Calculated properties

crystal & symmetry & system & functional & remark & result \\
\hline
tetragonal NiAgAl & I4mm, tetragonal & - & PBE & - & electronic density of states near the Fermi level (within about 0.2 eV) 0.388 states/eV per atom; ⟨v$_{F}$⟩ 7.269 10⁵ m/s \\
silicon-II & - & - & PBEsol & - & electronic density of states near the Fermi level (within about 0.2 eV) 0.353 states/eV per atom; ⟨v$_{F}$⟩ 12.71 10⁵ m/s; energy relative to the diamond cubic phase 187.8 meV per atom \\
TiWC & R3m & - & PBE & - & electronic density of states near the Fermi level (within about 0.2 eV) 0.702 states/eV per atom; ⟨v$_{F}$⟩ 2.602 10⁵ m/s \\
AuCu3-type MgPd$_{3}$ & - & at the lattice parameters of TiPd$_{3}$ & PBE & - & electronic density of states near the Fermi level (within about 0.2 eV) 0.945 states/eV per atom; ⟨v$_{F}$⟩ 3.190 10⁵ m/s \\
tetragonal RhCuTi$_{2}$ & P4/mmm, tetragonal & at the lattice parameters of RhCuAl$_{2}$ & PBEsol & - & electronic density of states near the Fermi level (within about 0.2 eV) 1.090 states/eV per atom; direction-averaged Drude plasma frequency 4.872 eV; free-carrier plasma energy in the ab plane 5.136 eV; ω$_{p}$ ∥ c 4.298 eV; ⟨ρλ⟩ (orientational average) 7.383 10⁻¹⁶ Ω m²; basal-plane resistivity scaling figure of merit (ρ$_{0λ}$) 7.104 10⁻¹⁶ Ω m² \\
cubic LiAg & Pm$\bar{3}$m, cubic & at the lattice parameters of ScAg & rSCAN & - & electronic density of states near the Fermi level (within about 0.2 eV) 0.292 states/eV per atom \\
tetragonal rhodium dioxide (RhO$_{2}$) & P4$_{2}$/mnm, tetragonal & -1.5% (110) biaxial strain & PBE & - & electronic density of states near the Fermi level (within about 0.2 eV) 0.631 states/eV per atom; elastic strain energy 9.163 meV per atom; average in-plane stress (tensile positive) -9.497 GPa \\
tetragonal ditungsten nitride (W$_{2}$N) & I4$_{1}$/amd, tetragonal & at the lattice parameters of Ti$_{2}$N & r²SCAN+D3(BJ)-ATM & - & electronic density of states near the Fermi level (within about 0.2 eV) 0.674 states/eV per atom; direction-averaged Drude plasma frequency 5.897 eV; free-carrier plasma energy in the ab plane 5.722 eV; ω$_{p}$ ∥ c 6.232 eV; ⟨ρλ⟩ (orientational average) 7.458 10⁻¹⁶ Ω m²; basal-plane resistivity scaling figure of merit (ρ$_{0λ}$) 7.614 10⁻¹⁶ Ω m² \\
Heusler NbRu$_{2}$Al & - & under 3 GPa pressure & PBEsol & - & electronic density of states near the Fermi level (within about 0.2 eV) 0.085 states/eV per atom; Voigt–Reuss–Hill shear modulus 130.2 GPa; E$_{Hill}$ 335.4 GPa; elastic tensor component C$_{11}$ 449.4 GPa; elastic tensor component C$_{12}$ 170.8 GPa; elastic tensor component C$_{44}$ 124.5 GPa \\
NbRe2 & P-3m1 & - & LDA & - & electronic density of states near the Fermi level (within about 0.2 eV) 0.813 states/eV per atom; direction-averaged Drude plasma frequency 8.434 eV; free-carrier plasma energy in the ab plane 8.462 eV; ω$_{p}$ ∥ c 8.377 eV; ⟨ρλ⟩ (orientational average) 5.476 10⁻¹⁶ Ω m²; basal-plane resistivity scaling figure of merit (ρ$_{0λ}$) 5.424 10⁻¹⁶ Ω m² \\
tetragonal BiScInN$_{3}$ & I4mm, tetragonal & - & PBEsol & - & electronic density of states near the Fermi level (within about 0.2 eV) 0.101 states/eV per atom \\
cubic V$_{3}$Sb & Pm$\bar{3}$n, cubic & at the lattice parameters of Nb$_{3}$Sb & LDA & doubtful & electronic density of states near the Fermi level (within about 0.2 eV) 0.854 states/eV per atom \\